r2SCAN with HSE06 band edges + a hydrogenic model with r2SCAN's band mass run on cubic boron monoarsenide (space group No. 216), copper interstitial defect, growth conditions chosen to minimise the dopant's formation energy, Cu chemical potential -0.09 eV referenced to the element (remark: a lower state may be missing; not checked against measurements) finished: defect formation energy of the 0 charge state for E_F at the valence band edge = 4.56 eV
r2SCAN with HSE06 band edges run on baddeleyite (zirconium(IV) oxide), iridium on the zirconium site, dopant-favourable growth limit, (Δμ_Ir, Δμ_Zr) = (-0.66, -9.04) eV with respect to the elements (remark: not checked against measurements) finished: defect formation energy of the +3 charge state for E_F at the valence band edge = -1.66 eV, defect formation energy of the +2 charge state for E_F at the valence band edge = -1.21 eV, defect formation energy of the +1 charge state for E_F at the valence band edge = 0.04 eV, defect formation energy of the 0 charge state for E_F at the valence band edge = 1.87 eV, defect formation energy of the -1 charge state for E_F at the valence band edge = 4.52 eV, defect formation energy of the -2 charge state for E_F at the valence band edge = 8.94 eV